{"formula": "diamond (C)", "case": "interstitial Zn atom, q = +2, n_def = 1 × 10²⁰ cm⁻³, no scattering by free carriers", "xc": "HSE06 (partly with r²SCAN force constants) + T-matrix and Boltzmann transport", "remark": "the same calculation in r2SCAN missed its lab check on dopants that give free carriers; from a small supercell, whose images affect the defect strongly", "mean phonon-defect scattering rate from the force-constant change alone (4 THz) [ns⁻¹]": 10, "mean phonon-defect scattering rate from the force-constant change alone (6 THz) [ns⁻¹]": 100, "mean phonon-defect scattering rate from the force-constant change alone (8 THz) [ns⁻¹]": 660, "mean phonon-defect scattering rate from the force-constant change alone (12 THz) [ns⁻¹]": 300, "mean phonon-defect scattering rate from the force-constant change alone (16 THz) [ns⁻¹]": 250, "mean phonon-defect scattering rate from the force-constant change alone (24 THz) [ns⁻¹]": 250}
{"formula": "3C-SiC", "sg": "F-43m", "case": "Na-for-C substitution, q = +3, Na relaxed off-site, no electron–phonon scattering, defect density 1e20 cm⁻³", "xc": "PBEsol (partly with r²SCAN force constants) + T-matrix and Boltzmann transport", "remark": "the same calculation in r2SCAN missed its lab check on dopants that give free carriers; the defect's scattering is probably a little low; from a small supercell, whose images affect the defect strongly; rough, as a distortion around the defect is nearly unstable", "mean phonon-defect scattering rate from the force-constant change alone (2 THz) [ns⁻¹]": 22, "mean phonon-defect scattering rate from the force-constant change alone (3 THz) [ns⁻¹]": 110, "mean phonon-defect scattering rate from the force-constant change alone (4 THz) [ns⁻¹]": 27, "mean phonon-defect scattering rate from the force-constant change alone (6 THz) [ns⁻¹]": 45, "mean phonon-defect scattering rate from the force-constant change alone (8 THz) [ns⁻¹]": 140, "mean phonon-defect scattering rate from the force-constant change alone (12 THz) [ns⁻¹]": 140}
{"formula": "monoclinic Ga2O3", "case": "Fe-for-Ga substitution, 1×10²⁰ cm⁻³ neutral defects on octahedrally coordinated Ga sites, 5 unpaired spins each", "xc": "HSE06 (partly with r²SCAN force constants) + T-matrix and Boltzmann transport", "remark": "the same calculation in r2SCAN missed its lab check; leaves out scattering by the defect's spin or reorientation; the change in the bonds probably reaches beyond the atoms calculated", "mean phonon-defect scattering rate from the force-constant change alone (1.5 THz) [ns⁻¹]": 0.054, "mean phonon-defect scattering rate from the force-constant change alone (2 THz) [ns⁻¹]": 0.19, "mean phonon-defect scattering rate from the force-constant change alone (3 THz) [ns⁻¹]": 0.70, "mean phonon-defect scattering rate from the force-constant change alone (4 THz) [ns⁻¹]": 4.8, "mean phonon-defect scattering rate from the force-constant change alone (6 THz) [ns⁻¹]": 3.4}
{"formula": "ZnInGaO4", "sg": "R3m", "case": "Sc on In's site, ordered model, neutral, 1e20 defects/cm³", "xc": "PBEsol (partly with r²SCAN force constants) + T-matrix and Boltzmann transport", "remark": "the same calculation in r2SCAN missed its lab check; the real, disordered material conducts heat much less well", "mean phonon-defect scattering rate from the force-constant change alone (0.5 THz) [ns⁻¹]": 0.00020, "mean phonon-defect scattering rate from the force-constant change alone (1 THz) [ns⁻¹]": 0.0037, "mean phonon-defect scattering rate from the force-constant change alone (1.5 THz) [ns⁻¹]": 0.031, "mean phonon-defect scattering rate from the force-constant change alone (2 THz) [ns⁻¹]": 6.1, "mean phonon-defect scattering rate from the force-constant change alone (3 THz) [ns⁻¹]": 6.5, "mean phonon-defect scattering rate from the force-constant change alone (4 THz) [ns⁻¹]": 13}
{"formula": "ZnO", "case": "P-for-Zn substitution, q = +3, n_def = 1 × 10²⁰ cm⁻³, no scattering by free carriers", "xc": "HSE06 (partly with r²SCAN force constants) + T-matrix and Boltzmann transport", "remark": "the same calculation in r2SCAN missed its lab check on dopants that give free carriers; the defect's scattering is probably a little low; the longest shear waves are probably too slow", "mean phonon-defect scattering rate from the force-constant change alone (0.5 THz) [ns⁻¹]": 0.095, "mean phonon-defect scattering rate from the force-constant change alone (1 THz) [ns⁻¹]": 1.5}
{"formula": "zinc-blende GeSi", "sg": "F-43m", "case": "Be on Si's site, ordered model, charge -2, no free-carrier scattering, 1e20 defects/cm³", "xc": "r²SCAN + T-matrix and Boltzmann transport", "remark": "this method missed its lab check on dopants that give free carriers; the change in the bonds probably reaches beyond the atoms calculated; the real, disordered material conducts heat much less well", "mean phonon-defect scattering rate from the force-constant change alone (0.5 THz) [ns⁻¹]": 0.0035, "mean phonon-defect scattering rate from the force-constant change alone (1 THz) [ns⁻¹]": 0.059, "mean phonon-defect scattering rate from the force-constant change alone (1.5 THz) [ns⁻¹]": 0.34, "mean phonon-defect scattering rate from the force-constant change alone (2 THz) [ns⁻¹]": 1.5, "mean phonon-defect scattering rate from the force-constant change alone (3 THz) [ns⁻¹]": 16, "mean phonon-defect scattering rate from the force-constant change alone (4 THz) [ns⁻¹]": 15}
{"formula": "zinc-blende GaAs", "sg": "F-43m", "case": "Hf on Ga's site, charge +1, no free-carrier scattering, 1e20 defects/cm³", "xc": "HSE06 (partly with r²SCAN force constants) + T-matrix and Boltzmann transport", "remark": "the same calculation in r2SCAN missed its lab check on dopants that give free carriers; the defect's scattering is probably a little low; from a small supercell, whose images affect the defect strongly", "mean phonon-defect scattering rate from the force-constant change alone (0.5 THz) [ns⁻¹]": 0.062, "mean phonon-defect scattering rate from the force-constant change alone (1 THz) [ns⁻¹]": 1.3, "mean phonon-defect scattering rate from the force-constant change alone (1.5 THz) [ns⁻¹]": 11, "mean phonon-defect scattering rate from the force-constant change alone (2 THz) [ns⁻¹]": 65, "mean phonon-defect scattering rate from the force-constant change alone (3 THz) [ns⁻¹]": 36, "mean phonon-defect scattering rate from the force-constant change alone (4 THz) [ns⁻¹]": 4.4}
{"formula": "zinc-blende BN", "case": "interstitial Li atom, q = +1, n_def = 1 × 10²⁰ cm⁻³, no scattering by free carriers", "xc": "HSE06 (partly with r²SCAN force constants) + T-matrix and Boltzmann transport", "remark": "the same calculation in r2SCAN missed its lab check on dopants that give free carriers; the defect's scattering is probably a little low", "mean phonon-defect scattering rate from the force-constant change alone (3 THz) [ns⁻¹]": 0.024, "mean phonon-defect scattering rate from the force-constant change alone (4 THz) [ns⁻¹]": 0.080, "mean phonon-defect scattering rate from the force-constant change alone (6 THz) [ns⁻¹]": 0.44, "mean phonon-defect scattering rate from the force-constant change alone (8 THz) [ns⁻¹]": 1.4, "mean phonon-defect scattering rate from the force-constant change alone (12 THz) [ns⁻¹]": 7.2, "mean phonon-defect scattering rate from the force-constant change alone (16 THz) [ns⁻¹]": 29}